Simulation summary

- Hg4 S1 Se3 (space group Pm, no. 6): r2SCAN-L formation energy -0.17 eV/atom
- Al1 Au1 Cu1 Zn1 (space group P4mm, no. 99): PBEsol formation energy -0.22 eV/atom
- Pb3CdS2Se2 (space group R3m): MS2 (remark: doubtful: it includes the strain energy of another functional's geometry) formation energy -0.52 eV/atom
- Ni2 Sc2 Si1 (space group Immm, no. 71): r²SCAN formation energy -0.73 eV/atom